DFT results

gas-phase dissociative ionization e⁻ + Htfac → CF3C(OH)CHC(O)CH2 + H⁺ + 2 e⁻, parent molecule: trifluoroacetylacetone (enol) by B2GP-PLYP-D3(BJ)//ωB97X-D3(BJ) (remark: this method's mean absolute error is over its lab check's limit) => thermochemical onset at 0 K 17.59 eV
amorphous oxide of In and Ga in the atomic ratio 1:1, Ga atom (bonded to 5 O at 1.88 to 1.94 Å), defect-free, quenched sample 3 by HSE06 on r2SCAN geometries (remark: such values missed their lab check; a learned potential made the glass) => ⁷¹Ga C_Q 9.4 MHz
gaseous SiH(vinyl), name: hydrido(vinyl)silicon by ωB97M-V//ωB97X-D3(BJ) (remark: not checked against measurements) => vertical ionization potential 8.66 eV, adiabatic ionization energy (AIE) 8.23 eV, VEA 0.78 eV, adiabatic electron affinity 0.89 eV, anion vertical detachment energy 0.92 eV
overlayer of NH$_{2}$ on Al-terminated RuAl(100), 1.07 nm² cell by rev-vdW-DF2 (remark: the surface itself rearranges) => Φ at 14.0 adsorbates per nm² 3.09 eV, mean Bader charge per adsorbate at 14.0 per nm² -0.81 e